First-principles data

Compound & Symmetry & Case & Theory & Remark & Directional harmonic mean hole mass ⟨1/mh*⟩⁻¹ [m0] \\
\hline
C4H8N10O8 & P-1 & +1.5% biaxial strain in the (001) plane & rVV10 & doubtful & 5.029 \\
C9H4Cl3IO & #2 & at 3 GPa & r²SCAN+D3(BJ)-ATM & - & 2.142 \\